Calculated properties

| compound | space group | method | refractive index at long wavelengths | electronic permittivity | refractive index at 589 nm | birefringence at long wavelengths | birefringence at 589 nm | onset of direct absorption at 1 per μm [eV] |
|---|---|---|---|---|---|---|---|---|
| IrHgCsF₆ | P312 | r2SCAN shifted to the HSE06 gap | 1.72 | 2.97 | 1.99 | 0.278 | 0.618 | 2.32 |